Sn substituting for Al at the Σ3 (112)[1-10] symmetric tilt grain boundary in CsCl-type RuAl, substituting for Al 1.4 Å from the boundary plane, one solute atom per 0.87 nm² by r²SCAN (remark: not checked against measurements; the host has moments that may be an artifact) -> segregation energy from substitutional solution in the RuAl bulk (negative when the solute is bound) -0.07 eV